DFT results

| Formula | Symmetry | Functional | Result | experimental value |
|---|---|---|---|---|
| CaCo2O4 | No. 10 | r²SCAN | density 4.98 g cm⁻³; energy relative to competing phases 74 meV/atom; E_coh per atom 5.14 eV/atom | - |
| PbWO4 | No. 13 | r²SCAN+rVV10 | density 8.49 g cm⁻³; energy relative to competing phases 32 meV/atom; E_coh per atom 5.89 eV/atom | PbWO4 (tetragonal, I41/a): density = 8.23 g/cm³ |
| AlC2N3Te | No. 59 | r²SCAN+rVV10 | density 2.76 g cm⁻³; energy relative to competing phases 452 meV/atom; E_coh per atom 5.19 eV/atom | - |
| Lu3Ni3Pb2 | No. 63 | r²SCAN+rVV10 | density 11.65 g cm⁻³; E_coh per atom 4.80 eV/atom; electronic density of states at the Fermi level N(EF) 0.565 per eV per atom | - |
| Ni2BeZn2 | No. 139 | r²SCAN | density 7.82 g cm⁻³; energy relative to competing phases 36 meV/atom; E_coh per atom 3.49 eV/atom; electronic density of states at the Fermi level N(EF) 0.32 per eV per atom | - |
| BaCrSe2 | No. 59 | r²SCAN | density 5.21 g cm⁻³; energy relative to competing phases 37 meV/atom; E_coh per atom 4.16 eV/atom; electronic density of states at the Fermi level N(EF) 0.26 per eV per atom | - |
| HoPd5Ge | No. 123 | r²SCAN | density 10.97 g cm⁻³; energy relative to competing phases -26 meV/atom; electronic density of states at the Fermi level N(EF) 0.15 per eV per atom | - |
| PbMoO4 | No. 141 | r²SCAN | density 5.93 g cm⁻³; energy relative to competing phases 42 meV/atom; E_coh per atom 5.23 eV/atom | PbMoO4 (wulfenite, I41/a): density = 6.92 g/cm³ (298 K) |
| RbCdScTe3 | Cmcm | r²SCAN | density 5.03 g cm⁻³; E_coh per atom 3.26 eV/atom | - |
| γ-VH2 | - | PBEsol | density 4.87 g cm⁻³; electronic density of states at the Fermi level N(EF) 0.43 per eV per atom | density = 4.55 g/cm³ |
| Sb4AsF15 | Ama2 | r²SCAN | density 4.24 g cm⁻³; energy relative to competing phases 8 meV/atom; E_coh per atom 3.74 eV/atom | - |
| LiRuSn4 | No. 140 | r²SCAN | density 7.80 g cm⁻³; energy relative to competing phases -23 meV/atom; E_coh per atom 3.71 eV/atom; electronic density of states at the Fermi level N(EF) 0.37 per eV per atom | - |